Calculated properties

Compound & Space group & Theory & Refractive index & Birefringence δ \\
\hline
CaHO$_4$Ta & Pc, no. 7 & r²SCAN, of the electrons alone, at long wavelengths & 1.996 & 0.140 \\
InS & R-3m & r²SCAN, of the electrons alone, at long wavelengths & 3.330 & 0.584 \\
LuNaO$_2$ & R$\bar{3}$m, no. 166 & r²SCAN, of the electrons alone, at long wavelengths & 1.850 & 0.210 \\
Cl$_2$HfO$_5$ & C222, no. 21 & r²SCAN, of the electrons alone, at long wavelengths & 1.740 & 0.348 \\
C$_3$Ca$_3$CoN$_3$ & P6$_3$/m, no. 176 & r²SCAN, of the electrons alone, at long wavelengths & 2.407 & 0.276 \\
HgO$_2$Sr & R$\bar{3}$m, no. 166 & r²SCAN, of the electrons alone, at long wavelengths & 1.880 & 0.274 \\
Sc2Zr3O9 & P-1 & r²SCAN, of the electrons alone, at long wavelengths & 2.190 & 0.049 \\
Nd$_2$O$_2$Se$_3$Ti & C222$_1$, no. 20 & r²SCAN, of the electrons alone, at long wavelengths & 2.830 & 0.415 \\